| Formula | System | Theory | Remark | Result |
|---|---|---|---|---|
| Pt (001) deposited on NaCl (001) (rock salt structure) | - | r2SCAN+rVV10 | this method failed a lab check: a work of adhesion's change between two substrates | interfacial cleavage energy 0.59 J/m^2; work of adhesion (limited to the metal's work of cohesion) 0.59 J/m^2; θ_c 140 degrees |
| Si (110) (Fd-3m)/BeTe (110) (F-43m) | - | r2SCAN+rVV10 with HSE06 band edges | this method missed its lab check | E_c(Si) - E_c(BeTe) -1.02 eV |
| Ni3P (100) (I-4) on B4C (010) (Cm) | - | r2SCAN+rVV10 | - | shortest interatomic distance across the interface 1.91 Å; dipole potential step across the interface 0.10 eV |
| monolayer MoSSe (S side down) on HfTe2 | - | r2SCAN+rVV10 with HSE06 band edges | this method failed a lab check: a barrier's change between two contacts, against spectra | n-SBH 0.51 eV; p-SBH 1.438 eV |
| largely disordered Zr3La on amorphous HfO2 with 7 O/nm² between them | - | DFT (r2SCAN) | a learned potential made the glass | work function Φ of the detached electrode 3.143 eV |
| TiN (001) deposited on RuO2 (110) (rutile structure) | - | r2SCAN+rVV10 | this method failed its lab check | interfacial cleavage energy 2.50 J/m^2; work of adhesion (limited to the metal's work of cohesion) 2.50 J/m^2; θ_c 66 degrees |
| I-42d AgInSe2(101) on I-42d CdSnAs2(101), fit 2 | - | r2SCAN+rVV10 | this method missed its lab check | E_v(AgInSe2) - E_v(CdSnAs2) -0.70 eV; E_c(AgInSe2) - E_c(CdSnAs2) -0.36 eV |
| Pt-site Zr at the interface of PtSi(110) with Si0.5Ge0.5(111) | 1.25×10¹⁴/cm² | hybrid DFT (HSE06) | another sort of site lies lower; an idealized interface; the same calculation in r2SCAN failed its lab check | E_seg (relative to bulk PtSi) -0.76 eV |
| Mo (111) (Im-3m) on YOF (0001) (R-3m) | - | r2SCAN+rVV10 | - | shortest interatomic distance across the interface 2.31 Å; dipole potential step across the interface 1.05 eV |
| MnPt (110) (P4/mmm) on RbDyS2 (0001) (R-3m) | - | r2SCAN+rVV10 | - | shortest interatomic distance across the interface 3.78 Å; dipole potential step across the interface 2.78 eV |
| CoSi2(001)/Si(001) interface with a half-monolayer of Co and interstitial O | 1.69×10¹⁴/cm² | hybrid DFT (HSE06) | an idealized interface; the same calculation in r2SCAN failed its lab check | electron barrier height 0.80 eV; valence-band Schottky barrier 0.36 eV |
| Ga0.25Al0.75P–In0.3125Ga0.6875As0.0625P0.9375 heterointerface grown on Ga0.25Al0.75P(110) | - | HSE06 with spin–orbit coupling | - | E_c(In0.3125Ga0.6875As0.0625P0.9375) - E_c(Ga0.25Al0.75P) 0.130 eV; E_v(Ga0.25Al0.75P) - E_v(In0.3125Ga0.6875As0.0625P0.9375) -0.698 eV; calculated band gap of Ga0.25Al0.75P 2.240 eV; calculated band gap of In0.3125Ga0.6875As0.0625P0.9375 1.672 eV |
| Na0.5K0.5NbO3–BaTiO3 heterointerface grown on Na0.5K0.5NbO3(001) | - | a dielectric-dependent hybrid with spin–orbit coupling | this method failed a lab check: barrier for electrons | E_c(BaTiO3) - E_c(Na0.5K0.5NbO3) 0.420 eV |
| MgGeP2 (110) (I-42d)/SiGe (110) (F-43m) | - | r2SCAN+rVV10 with dielectric-dependent hybrid r2SCAN band edges | not checked against measurements | E_v(MgGeP2) - E_v(SiGe) -1.25 eV; E_c(MgGeP2) - E_c(SiGe) 0.00 eV |
| Na (110) deposited on WB (110) (α-MoB structure) | - | r2SCAN+rVV10 | - | interfacial cleavage energy 1.42 J/m^2; work of adhesion (limited to the metal's work of cohesion) 0.53 J/m^2; θ_c 0 degrees; interfacial separation 2.21 Å |
| monolayer InSe on Co(0001) | - | r2SCAN+rVV10 with HSE06 band edges | this method failed a lab check: a barrier's change between two contacts, against spectra | n-SBH 0.289 eV; p-SBH 2.123 eV |